## Zr3W3Ge2Si (P-62m)
r2SCAN results
volume: 17.1 Å³/atom

## ordered Al0.5In0.5GaO3 (Cm)
SCAN+rVV10 results
volume: 10.9 Å³/atom

## ordered NaCuSe0.5Te0.5 (P-6m2)
WC results
volume: 21.8 Å³/atom

## ordered Cd0.2Hg0.8Se0.2S0.4Te0.4 (Cm)
r2SCAN results
volume: 30.2 Å³/atom